Simulation summary

Q: What does r2SCAN+rVV10 give for bis(hydrazine)manganese(II) chloride (MnN₄H₈Cl₂) [C2/m, #12]?
A: The largest spin moment on one atom is 4.428 μB.

Q: What does PBEsol+U give for Li₂NiO₂ (lithium nickel oxide) [P3̄m1, #164]?
A: The largest spin moment on one atom is 1.692 μB.